Computed values

With r2SCAN, we obtain for Sr2Pd6AlSi (C2/m, no. 12) a strontium electric field gradient (Vzz) of 1.39 ×10²¹ V/m², a η of the EFG at Sr of 0.12, an abs(CQ) for Sr of 10.3 MHz, a highest-frequency Sr NQR line of 1.71 MHz, an aluminum electric field gradient (Vzz) of -4.89 ×10²¹ V/m² and a η of the EFG at Al of 0.18.
With r2SCAN, we obtain for Mg4Pd2CuAg (R-3m) a palladium electric field gradient (Vzz) of -0.08 ×10²¹ V/m², a η of the EFG at Pd of 0.00, an abs(CQ) for Pd of 1.32 MHz, a highest-frequency Pd NQR line of 0.397 MHz, a copper electric field gradient (Vzz) of 0.07 ×10²¹ V/m² and a η of the EFG at Cu of 0.00.
Calculations on Ti3Ni4Ge2Si2 (Immm, no. 71) with r2SCAN yield a nickel electric field gradient (Vzz) of 1.40 ×10²¹ V/m², a η of the EFG at Ni of 0.23, an abs(CQ) for Ni of 5.47 MHz, a highest-frequency Ni NQR line of 2.76 MHz, a germanium electric field gradient (Vzz) of 7.76 ×10²¹ V/m² and a η of the EFG at Ge of 0.60.
With r2SCAN+rVV10, we obtain for YZnInSe3 (Pnma, no. 62) an yttrium electric field gradient (Vzz) of 3.30 ×10²¹ V/m², a η of the EFG at Y of 0.06, a zinc electric field gradient (Vzz) of -3.05 ×10²¹ V/m², a η of the EFG at Zn of 0.27, an abs(CQ) for Zn of 8.99 MHz and a highest-frequency Zn NQR line of 2.66 MHz.
With r2SCAN, we obtain for ScZr2N2 (Immm, no. 71) a scandium electric field gradient (Vzz) of 3.23 ×10²¹ V/m², a η of the EFG at Sc of 0.36, an abs(CQ) for Sc of 17.2 MHz, a highest-frequency Sc NQR line of 3.64 MHz, a zirconium electric field gradient (Vzz) of -5.33 ×10²¹ V/m² and a η of the EFG at Zr of 0.34.
With r2SCAN+rVV10, we obtain for MgS2O6F2 (P-3) a fluorine electric field gradient (Vzz) of 24.6 ×10²¹ V/m² and a η of the EFG at F of 0.00.
Calculations on Y4PdGe8 (Pmm2, no. 25) with r2SCAN yield a palladium electric field gradient (Vzz) of 1.55 ×10²¹ V/m², a η of the EFG at Pd of 0.97, an abs(CQ) for Pd of 24.7 MHz and a highest-frequency Pd NQR line of 6.56 MHz.
Calculations on SrCo2Si (P63/mmc, no. 194) with r2SCAN yield a strontium electric field gradient (Vzz) of -10.9 ×10²¹ V/m², a η of the EFG at Sr of 0.00, an abs(CQ) for Sr of 80.4 MHz, a highest-frequency Sr NQR line of 13.4 MHz, a cobalt electric field gradient (Vzz) of 4.30 ×10²¹ V/m² and a η of the EFG at Co of 0.00.
Calculations on La5RuSn3 (P63/mcm, no. 193) with r2SCAN yield a ruthenium electric field gradient (Vzz) of -0.88 ×10²¹ V/m², a η of the EFG at Ru of 0.00, an abs(CQ) for Ru of 9.74 MHz, a highest-frequency Ru NQR line of 2.92 MHz, a tin electric field gradient (Vzz) of 14.9 ×10²¹ V/m² and a η of the EFG at Sn of 0.64.
With r2SCAN, we obtain for BaRh2Ga (R-3m, no. 166) a gallium electric field gradient (Vzz) of 15.1 ×10²¹ V/m², a η of the EFG at Ga of 0.00, an abs(CQ) for Ga of 62.4 MHz and a highest-frequency Ga NQR line of 31.2 MHz.
With r2SCAN, we obtain for CsCeF5 (Immm) a cesium electric field gradient (Vzz) of 3.61 ×10²¹ V/m², a η of the EFG at Cs of 0.77, an abs(CQ) for Cs of 0.299 MHz, a highest-frequency Cs NQR line of 0.060 MHz, a cerium electric field gradient (Vzz) of 16.0 ×10²¹ V/m² and a η of the EFG at Ce of 0.26.
With r2SCAN+U+rVV10, we obtain for CrPaCl6 (C2/m, no. 12) a chromium electric field gradient (Vzz) of -6.87 ×10²¹ V/m², a η of the EFG at Cr of 0.03, an abs(CQ) for Cr of 24.9 MHz and a highest-frequency Cr NQR line of 12.5 MHz.
With r2SCAN, we obtain for Co2Al2Si (P-3m1, no. 164) a cobalt electric field gradient (Vzz) of -0.63 ×10²¹ V/m², a η of the EFG at Co of 0.00, an abs(CQ) for Co of 6.41 MHz, a highest-frequency Co NQR line of 1.37 MHz, an aluminum electric field gradient (Vzz) of -2.23 ×10²¹ V/m² and a η of the EFG at Al of 0.00.
With r2SCAN, we obtain for Ba6Rh2Te (P-31m, no. 162) a barium electric field gradient (Vzz) of -9.26 ×10²¹ V/m², a η of the EFG at Ba of 0.84, an abs(CQ) for Ba of 52.8 MHz, a highest-frequency Ba NQR line of 29.4 MHz, a rhodium electric field gradient (Vzz) of -3.08 ×10²¹ V/m² and a η of the EFG at Rh of 0.00.
Calculations on Gd2RuO6 (C2/c) with r2SCAN yield a ruthenium electric field gradient (Vzz) of -18.2 ×10²¹ V/m², a η of the EFG at Ru of 0.83, an abs(CQ) for Ru of 202 MHz and a highest-frequency Ru NQR line of 54.9 MHz.
Calculations on SrAgP2O7 (P21/c, no. 14) with r2SCAN yield a silver electric field gradient (Vzz) of -8.50 ×10²¹ V/m², a η of the EFG at Ag of 0.14, a strontium electric field gradient (Vzz) of 1.87 ×10²¹ V/m², a η of the EFG at Sr of 0.58, an abs(CQ) for Sr of 13.8 MHz and a highest-frequency Sr NQR line of 2.23 MHz.
Calculations on C17H13FO4S (P-1) with r2SCAN+rVV10 yield a sulfur electric field gradient (Vzz) of -19.1 ×10²¹ V/m², a η of the EFG at S of 0.25, an abs(CQ) for S of 32.0 MHz, a highest-frequency S NQR line of 16.2 MHz, a fluorine electric field gradient (Vzz) of 27.0 ×10²¹ V/m² and a η of the EFG at F of 0.17.
With r2SCAN, we obtain for La2CuScSe5 (Cmc21) a copper electric field gradient (Vzz) of 3.55 ×10²¹ V/m², a η of the EFG at Cu of 0.19, an abs(CQ) for Cu of 18.9 MHz, a highest-frequency Cu NQR line of 9.49 MHz, a scandium electric field gradient (Vzz) of -2.31 ×10²¹ V/m² and a η of the EFG at Sc of 0.45.
Calculations on LaSi3N5 (P212121, no. 19) with r2SCAN yield a lanthanum electric field gradient (Vzz) of 17.6 ×10²¹ V/m², a η of the EFG at La of 0.39, an abs(CQ) for La of 87.5 MHz and a highest-frequency La NQR line of 18.5 MHz.
With r2SCAN+U+rVV10, we obtain for PaVI6 (P-31m) a vanadium electric field gradient (Vzz) of -0.10 ×10²¹ V/m², a η of the EFG at V of 0.00, an abs(CQ) for V of 0.126 MHz, a highest-frequency V NQR line of 0.027 MHz, an iodine electric field gradient (Vzz) of -20.0 ×10²¹ V/m² and a η of the EFG at I of 0.84.
Calculations on ZrIrPtIn (I-4m2, no. 119) with r2SCAN yield a zirconium electric field gradient (Vzz) of -2.37 ×10²¹ V/m², a η of the EFG at Zr of 0.00, an abs(CQ) for Zr of 10.1 MHz, a highest-frequency Zr NQR line of 3.03 MHz, an indium electric field gradient (Vzz) of 4.32 ×10²¹ V/m² and a η of the EFG at In of 0.00.
With r2SCAN, we obtain for Ti2Pd9Al (P4/mmm) a titanium electric field gradient (Vzz) of 0.12 ×10²¹ V/m², a η of the EFG at Ti of 0.00, an abs(CQ) for Ti of 0.718 MHz, a highest-frequency Ti NQR line of 0.154 MHz, an aluminum electric field gradient (Vzz) of 0.05 ×10²¹ V/m² and a η of the EFG at Al of 0.00.
Calculations on La2NiAl (R3m, no. 160) with r2SCAN yield a nickel electric field gradient (Vzz) of 4.66 ×10²¹ V/m², a η of the EFG at Ni of 0.00, an abs(CQ) for Ni of 18.2 MHz, a highest-frequency Ni NQR line of 9.12 MHz, an aluminum electric field gradient (Vzz) of 2.65 ×10²¹ V/m² and a η of the EFG at Al of 0.00.
Calculations on Zr6P2S (C2/m, no. 12) with r2SCAN yield a phosphorus electric field gradient (Vzz) of -1.82 ×10²¹ V/m², a η of the EFG at P of 0.28, a sulfur electric field gradient (Vzz) of -1.89 ×10²¹ V/m², a η of the EFG at S of 0.60, an abs(CQ) for S of 3.17 MHz and a highest-frequency S NQR line of 1.68 MHz.